Computed values

With r2SCAN+rVV10, we obtain for the (01-11) surface of CaGaGeH (P3m1) (remark: may be polar) a surface energy of 1.1 J/m2.
With DFT-PBE, we obtain for a (100)-oriented L12 Zr3Al surface a surface energy of 1.7 J/m2.
Calculations on a neutral O vacancy in GdMo2SbO9 (C2/c) (O-rich) with DFT-r2SCAN yield a formation energy of 4.1 eV.
Calculations on LuIr4B4 (P42/n, tetragonal) with DFT-r2SCAN yield a magnetic moment of 0.0 μB/atom.
Calculations on Rh2HfGe (I4/mmm, tetragonal) with DFT-r2SCAN yield a volume of 15 Å³/atom.
Calculations on SrZnSnS4 (I-4) with DFT-r2SCAN yield a magnetic moment of 0.0 μB/atom.
With DFT-HSE06, we obtain for AgZn2AlS4 (I-42m, tetragonal) a magnetic moment of 0.0 μB/atom.
Calculations on TlAlO2 (Ima2, orthorhombic) with DFT-HSE06 yield a magnetic moment of 0.0 μB/atom.
With r2SCAN+rVV10, we obtain for La2SbP (R-3m, rhombohedral) a magnetic moment of 0.0 μB/atom.
With DFT-r2SCAN, we obtain for NaAlGe (P4/nmm, tetragonal) a magnetic moment of 0.0 μB/atom.
Calculations on the H interstitial in ThUAl4 (F-43m, cubic) with DFT-r2SCAN yield a binding energy of one added H atom of -0.17 eV, a volume that one added H atom takes up of 2.7 Å³ and a change of the cell's net moment with one H atom added of -0.61 μB.
Calculations on ThOCl (R-3m, rhombohedral) with r2SCAN+rVV10 yield a calculated band gap of 1.1 eV.
With r2SCAN+rVV10, we obtain for KNaO (P4/nmm, tetragonal) a formation energy of -1.3 eV/atom.
With r2SCAN+rVV10, averaged at 300 K, we obtain for YInF6 (P-6, hexagonal) a mean hole mass of 9.62 mₑ.
Calculations on cubic-phase BN containing 10^17.1 Be atoms/cm³ after growth at 1000 °C with anion share 1 with VASP (PBEsol) yield an acceptor level of 0.174 eV.
With DFT-r2SCAN, we obtain for K3GaV2O8 (P-3m1) a formation energy of -2.4 eV/atom.
Calculations on Hg(NO3)2 (Ccce, orthorhombic) with r2SCAN+rVV10 yield a volume of 11 Å³/atom.
Calculations on a (210)-oriented BaPtZn surface (Pnma, orthorhombic) with r2SCAN+rVV10 yield a surface energy of 0.8 J/m2.
With r2SCAN+rVV10, we obtain for hexagonal LiSrPO4 a calculated band gap of 4.9 eV.
With VASP (PBEsol with hybrid band edges), we obtain for a cubic GaN crystal with 10^17.85 magnesium atoms per cubic centimeter, grown at 1400 °C and anion share 1 in a hydrogen ambient of 10^0 bar and subsequently heat-treated at 800 °C (remark: hydrogen from H2 or its compound with the anion, whichever gives it the lower chemical potential) an acceptor level of 0.127 eV.
With B3LYP-D3(BJ) saddle energies with OrbMol vibrations in transition-state theory and a hole-coating simulation, we obtain for BMe2(SMe), 450 °C a log10 of the exposure that coats the hole, in Pa·s of 5.58.
With learned potential, on a structure that it relaxed and DFT didn't, we obtain for a (10-10)-oriented Rh6InGe4 surface (P-6m2, hexagonal) an adsorption energy of N by a learned potential, which relaxed the structure of 1.16 eV, an adsorption energy of O by a learned potential, which relaxed the structure of 1.03 eV and an adsorption energy of N less that of O by a learned potential, which relaxed the structure of 0.14 eV.
With DFT-r2SCAN, we obtain for Bi2Si3O9 (P63/m, hexagonal) a volume of 14 Å³/atom.
With DFT-r2SCAN, we obtain for NiRh2Te6 (P-31m, trigonal) a calculated band gap of 0.0 eV.